Within r²SCAN+SOC, the (11-20) surface of Pd2AuSi4 (space group R-3m) (9.7 Å film) (remark: doubtful: it includes the strain energy of another functional's geometry) is found to have a surface formation energy of 0.91 J m⁻².
Within GGA-PBEsol, the (001) surface of TaIr (space group I41/amd) (10.4 Å film) is found to have a surface formation energy of 3.04 J m⁻².
The (010) surface of LaSb2 (space group P2_1/c) (3.6 Å film) was studied in r²SCAN (remark: doubtful: it includes the strain energy of another functional's geometry), where its surface formation energy equals 0.67 J m⁻².
Within MACE-MPA-0 (machine-learned potential), the (11-20) surface of Ga2InRhSc4 (space group R-3m) (7.1 Å film) is found to have a surface formation energy of 1.02 J m⁻².
The (100) surface of Cs2I4Mg (space group I4/mmm) (14.5 Å film) was studied in GGA-PBEsol, where its surface formation energy equals 0.13 J m⁻².
Within SevenNet-0 (machine-learned potential), the (100) surface of Ba3IrO7 (space group P4/mbm) (11.6 Å film) is found to have a surface formation energy of 0.38 J m⁻².
The (110) surface of Al5CoTaTi3 (space group P4mm) (4.0 Å film) was studied in GGA-PBEsol (remark: doubtful), where its surface formation energy equals 1.96 J m⁻².
The (10-10) surface of Bi2La6Zn (space group P-62m) (7.5 Å film) was studied in r²SCAN, where its surface formation energy equals 0.81 J m⁻².
The (100) surface of HfPd4In3 (space group I4/mmm) (4.6 Å film) was studied in r²SCAN, where its surface formation energy equals 1.07 J m⁻².
Within r²SCAN+SOC, the (0001) surface of Au2Ga2Sb (space group P63/mmc) (6.4 Å film) is found to have a surface formation energy of 0.69 J m⁻².
The (001) surface of RbAuCdS2 (space group Pcca) (10.4 Å film) was studied in GGA-PBEsol, where its surface formation energy equals 0.55 J m⁻².
Within PET-OMat-S (machine-learned potential), the (100) surface of AgScSrTe3 (space group P2_1/m) (16.2 Å film) is found to have a surface formation energy of 0.45 J m⁻².
Within r²SCAN, the (100) surface of HfScSn (space group P4/nmm) (6.3 Å film) is found to have a surface formation energy of 1.67 J m⁻².
Within r²SCAN, the (001) surface of Pt2AuAg8 (space group C2/m) (18.3 Å film) is found to have a surface formation energy of 1.44 J m⁻².
Within r²SCAN+SOC, the (110) surface of N5Zr6 (space group C2/m) (13.9 Å film) (remark: doubtful: it includes the strain energy of another functional's geometry) is found to have a surface formation energy of 2.33 J m⁻².
Within r²SCAN+rVV10, the (100) surface of BaIn3Zn (space group I4mm) (4.7 Å film) is found to have a surface formation energy of 0.81 J m⁻².
The (010) surface of Sb4Se3Te3 (space group Immm) (12.1 Å film) was studied in TM (remark: doubtful: it includes the strain energy of another functional's geometry), where its surface formation energy equals 0.16 J m⁻².
The (100) surface of Ge2HfSc2 (space group P4/mbm) (7.1 Å film) was studied in r²SCAN+SOC (remark: doubtful: it includes the strain energy of another functional's geometry), where its surface formation energy equals 1.94 J m⁻².
Within vdW-DF3-opt1, the (010) surface of Au2GeBi2 (space group P-1) (12.0 Å film) (remark: doubtful: it includes the strain energy of another functional's geometry) is found to have a surface formation energy of 0.70 J m⁻².
Within HISS, the (0001) surface of Zr3NO (space group R-3) (20.8 Å film) (remark: doubtful: it includes the strain energy of another functional's geometry) is found to have a surface formation energy of 1.89 J m⁻².
The (10-10) surface of BaAu5 (space group P6/mmm) (8.0 Å film) was studied in PET-OMAD-S (machine-learned potential), where its surface formation energy equals 1.06 J m⁻².
Within LDA, the (100) surface of AsGaMg (space group C2) (11.1 Å film) (remark: doubtful: it includes the strain energy of another functional's geometry) is found to have a surface formation energy of 0.65 J m⁻².
Within r²SCAN, the (110) surface of In2Mg4N (space group I4_1/amd) (4.6 Å film) is found to have a surface formation energy of 0.97 J m⁻².
Within GGA-PBEsol, the (100) surface of AuLiS2 (space group C2/m) (10.1 Å film) is found to have a surface formation energy of 0.24 J m⁻².
The (110) surface of CaSb2Zn2 (space group Amm2) (12.2 Å film) was studied in r²SCAN (remark: doubtful: it includes the strain energy of another functional's geometry), where its surface formation energy equals 0.72 J m⁻².
The (110) surface of IrNb2Pd (space group P4/mmm) (6.0 Å film) was studied in r²SCAN+rVV10, where its surface formation energy equals 2.71 J m⁻².
Within TM, the (110) surface of Cs2Ni3Te4 (space group Fmmm) (11.4 Å film) (remark: doubtful: it includes the strain energy of another functional's geometry) is found to have a surface formation energy of 0.63 J m⁻².
The (110) surface of B2 GaRh (space group Pm-3m) (8.5 Å film) was studied in WC (remark: doubtful: it includes the strain energy of another functional's geometry), where its surface formation energy equals 1.51 J m⁻².
The (110) surface of AuPd2Zn (space group Fm-3m) (6.6 Å film) was studied in WC (remark: doubtful: it includes the strain energy of another functional's geometry), where its surface formation energy equals 1.56 J m⁻².
Within GGA-PBEsol, the (11-20) surface of AsAu2PSr2 (space group P-6m2) (8.8 Å film) is found to have a surface formation energy of 0.87 J m⁻².
Within PET-OMat-S (machine-learned potential), the (100) surface of YFe2BSi (space group I4mm) (3.7 Å film) is found to have a surface formation energy of 1.90 J m⁻².
The (11-20) surface of Ni3C (space group P6322) (11.3 Å film) was studied in HSE (remark: doubtful: it includes the strain energy of another functional's geometry), where its surface formation energy equals 2.30 J m⁻².